Calculated properties

compound, space group, case, theory, remark, result
wurtzite-stannite Cu2CdSiSe4, -, Si-on-Cu antisite, r²SCAN with HSE06 band edges, further charges may be stable, number of unpaired electrons in the +3 charge state 0.00; number of unpaired electrons in the +1 charge state 0.00; number of unpaired electrons in the 0 charge state 1
cubic magnesium zirconium oxide Mg6ZrO8, Fm-3m, O self-interstitial, r²SCAN with HSE06 band edges, "further charges may be stable; The perfect crystal gains by a distortion that a defect or a carrier set off in another calculation, so it is probably unstable at 0 K, and these numbers are for the undistorted form", number of unpaired electrons in the 0 charge state 0.00; number of unpaired electrons in the -1 charge state 1; number of unpaired electrons in the -2 charge state 0.00
CuAlCl4, P-42c, Mg on Al's site, r²SCAN with HSE06 band edges, further charges may be stable, number of unpaired electrons in the 0 charge state 1; number of unpaired electrons in the -1 charge state 0.00
hexagonal calcium copper antimonide CaCuSb, P63/mmc, vacant Sb site, r²SCAN with HSE06 band edges, further charges may be stable, number of unpaired electrons in the -1 charge state 0.00; number of unpaired electrons in the -2 charge state 1
monoclinic NaVO2F2, P21, "vacant O site, site 2a at 0.22 0.04 0.56", r²SCAN with HSE06 band edges, further charges may be stable, number of unpaired electrons in the +2 charge state 0.00; number of unpaired electrons in the +1 charge state 1
tetragonal Li8N2Te, I41md, Si-on-N substitution, r²SCAN with HSE06 band edges, further charges may be stable, number of unpaired electrons in the +3 charge state 0.00; number of unpaired electrons in the 0 charge state 1; number of unpaired electrons in the -1 charge state 0.00
Cd2SeS, P-4m2, Fe on Cd's site, r²SCAN+rVV10 with HSE06 band edges, -, number of unpaired electrons in the +1 charge state 5; number of unpaired electrons in the 0 charge state 4
Sr5Ti2N6, C2/c, Al on Ti's site, r²SCAN with HSE06 band edges, -, number of unpaired electrons in the +2 charge state 1; number of unpaired electrons in the +1 charge state 0.00; number of unpaired electrons in the 0 charge state 1; number of unpaired electrons in the -1 charge state 0.00
tetragonal aluminium nitride (AlN), P42/mnm, vacant Al site, r²SCAN with HSE06 band edges, -, number of unpaired electrons in the -2 charge state 1; number of unpaired electrons in the -3 charge state 0.00
trigonal diyttrium dioxide sulfide, -, Cl-on-O substitution, r²SCAN with HSE06 band edges, -, number of unpaired electrons in the +1 charge state 0.00; number of unpaired electrons in the 0 charge state 1; number of unpaired electrons in the -1 charge state 0.00
titanite-type CaAlTaO5, -, Ti-on-Ta substitution, r²SCAN with HSE06 band edges, further charges may be stable, number of unpaired electrons in the +2 charge state 1; number of unpaired electrons in the +1 charge state 0.00; number of unpaired electrons in the -1 charge state 0.00; number of unpaired electrons in the -2 charge state 1
BaLa2O4, Pnma, "Ba on La's site, site 4c at 0.08 0.25 0.39", r²SCAN with HSE06 band edges, -, number of unpaired electrons in the +1 charge state 0.00; number of unpaired electrons in the 0 charge state 1; number of unpaired electrons in the -1 charge state 0.00
monoclinic rubidium yttrium scandium telluride Rb2YScTe4, P2/m, Mg-on-Y substitution, r²SCAN+rVV10 with HSE06 band edges, further charges may be stable, number of unpaired electrons in the 0 charge state 1; number of unpaired electrons in the -1 charge state 0.00
olivine-type Mg2GeS4, -, Al-on-Ge substitution, r²SCAN with HSE06 band edges, -, number of unpaired electrons in the +1 charge state 0.00; number of unpaired electrons in the 0 charge state 1; number of unpaired electrons in the -1 charge state 0.00
rhombohedral magnesium cadmium sulfide MgCd4S5, R3m, Mn-on-Mg substitution, r²SCAN+rVV10 with HSE06 band edges, "Its formation energy is below zero at every Fermi level, so either the crystal takes up this defect in bulk, or a competing phase that would limit it isn't listed", number of unpaired electrons in the 0 charge state 5
monoclinic tellurium(IV) oxide (TeO2), C2/c, Cr-on-Te substitution, r²SCAN+rVV10 with HSE06 band edges, -, number of unpaired electrons in the +1 charge state 1; number of unpaired electrons in the 0 charge state 2; number of unpaired electrons in the -1 charge state 3; number of unpaired electrons in the -3 charge state 3